| formula | case | functional | min. Cl-Cu interatomic distance, d_min [Å] | chlorine solute charge by Bader partitioning [e] | Δδ_n (normal expansion, relative to clean GB) [Å] |
|---|---|---|---|---|---|
| Cl at the Σ13 (320)[001] symmetric tilt grain boundary in fcc Cu | substituting for Cu, 1.45 solute atoms per nm² | DFT (r2SCAN) | 2.32 | -0.61 | 0.12 |